{"compound": "La2GaAl5", "space_group": "Amm2", "method": "r2SCAN", "lattice parameter a [Å]": 4.551, "unit-cell parameter b [Å]": 6.719, "unit-cell edge length c [Å]": 11.66, "mass density [g/cm³]": 4.493, "avg. NN distance r_NN [Å]": 2.857, "shortest nearest-neighbor distance [Å]": 2.727}
{"compound": "La3ScZn4", "space_group": "No. 123", "system": "zirconium-for-scandium substitution, on 1 of 4 sublattice sites", "method": "r2SCAN", "lattice parameter a [Å]": 3.571, "unit-cell edge length c [Å]": 15.11, "⟨d⟩ from the doped site to its 8 NNs [Å]": 2.850, "change in cell volume per atom [%]": -0.322}
{"compound": "La2Rh3Ge", "space_group": "No. 166", "method": "r2SCAN", "lattice parameter a [Å]": 5.728, "unit-cell edge length c [Å]": 12.02}
{"compound": "MoIr3O8", "space_group": "No. 148", "system": "chlorine-for-oxygen substitution (next to 3 Ir), on 1 of 16 sublattice sites", "method": "r2SCAN", "lattice parameter a [Å]": 7.125, "unit-cell edge length c [Å]": 8.416, "⟨d⟩ from the doped site to its 3 NNs [Å]": 2.201, "change in cell volume per atom [%]": 3.703}
{"compound": "ZrSiC2", "space_group": "No. 156", "method": "r2SCAN", "lattice parameter a [Å]": 3.379, "unit-cell edge length c [Å]": 5.404}
{"compound": "Zr2Sn", "space_group": "I4/mcm", "method": "r2SCAN", "lattice parameter a [Å]": 6.939, "unit-cell edge length c [Å]": 5.709, "mass density [g/cm³]": 7.276, "avg. NN distance r_NN [Å]": 2.910, "shortest nearest-neighbor distance [Å]": 2.855}
{"compound": "TiMo2Se6", "space_group": "No. 156", "method": "r2SCAN+rVV10", "lattice parameter a [Å]": 3.364, "unit-cell edge length c [Å]": 19.34}
{"compound": "L21 NbRu2Al", "system": "iron-for-aluminum substitution, on 1 of 8 sublattice sites", "method": "r2SCAN", "lattice parameter a [Å]": 6.155, "⟨d⟩ from the doped site to its 8 NNs [Å]": 2.662, "change in cell volume per atom [%]": -0.011}
{"compound": "Ti3TaNb3C7", "space_group": "R3m", "system": "Cl substituting for C (site 5 of 7), 14.3% Cl", "method": "r2SCAN", "lattice parameter a [Å]": 3.140, "unit-cell edge length c [Å]": 57.90, "⟨d⟩ from the doped site to its 6 NNs [Å]": 2.837, "change in cell volume per atom [%]": 9.217}
{"compound": "Mn3Co4Pt", "space_group": "No. 115", "system": "iridium-for-cobalt substitution (site 2 of 3), on 1 of 16 sublattice sites", "method": "PBEsol", "remark": "doubtful", "lattice parameter a [Å]": 3.588, "unit-cell edge length c [Å]": 7.117, "⟨d⟩ from the doped site to its 12 NNs [Å]": 2.521, "change in cell volume per atom [%]": 1.181}
{"compound": "D03 Fe3Ga", "space_group": "Fm-3m", "system": "Ni substituting for Ga, 12.5% Ni", "method": "PBEsol", "lattice parameter a [Å]": 5.661, "⟨d⟩ from the doped site to its 8 NNs [Å]": 2.417, "change in cell volume per atom [%]": -0.290}
{"compound": "Ti4Mo2Ge5", "space_group": "No. 15", "system": "lead-for-germanium substitution (next to 2 Ge, 4 Mo and 5 Ti), on 1 of 20 sublattice sites", "method": "r2SCAN", "lattice parameter a [Å]": 9.496, "unit-cell parameter b [Å]": 16.92, "unit-cell edge length c [Å]": 5.205, "⟨d⟩ from the doped site to its 11 NNs [Å]": 2.900, "change in cell volume per atom [%]": 1.584}
{"compound": "LiAgGa2Se4", "space_group": "No. 82", "system": "iodine-for-selenium substitution, on 1 of 20 sublattice sites", "method": "r2SCAN", "lattice parameter a [Å]": 5.967, "unit-cell edge length c [Å]": 11.12, "⟨d⟩ from the doped site to its 4 NNs [Å]": 2.843, "change in cell volume per atom [%]": 2.652}
{"compound": "Hf4Zr2C5", "space_group": "R-3m", "system": "Sc substituting for Hf (site 1 of 2), 1 in 12", "method": "r2SCAN", "lattice parameter a [Å]": 3.605, "unit-cell edge length c [Å]": 43.09, "⟨d⟩ from the doped site to its 4 NNs [Å]": 2.214, "change in cell volume per atom [%]": 0.010}
{"compound": "TaSn4Se10", "space_group": "P-3m1", "system": "Bi substituting for Sn (site 2 of 2), 1 in 12", "method": "r2SCAN+D3(BJ)", "lattice parameter a [Å]": 3.773, "unit-cell edge length c [Å]": 31.19, "⟨d⟩ from the doped site to its 6 NNs [Å]": 2.833, "change in cell volume per atom [%]": 0.763}
{"compound": "LaPd2Sb2", "space_group": "No. 129", "method": "r2SCAN", "lattice parameter a [Å]": 4.696, "unit-cell edge length c [Å]": 10.42, "mass density [g/cm³]": 8.606, "avg. NN distance r_NN [Å]": 2.804, "shortest nearest-neighbor distance [Å]": 2.605, "measured": "a = 4.568, c = 10.266 Å (CaBe2Ge2 type, polycrystal, x-ray diffraction)"}